At the SevenNet-0 (machine-learned potential) level, the yttrium lutetium scandium oxide YLuSc2O6 [No. 146] shows a Debye temperature from elastic constants of 486.7 K.
According to PET-MAD-S 1.6 (machine-learned potential), ordered HgSe0.75S0.25 [No. 215] has a Debye temperature from elastic constants of 142.8 K.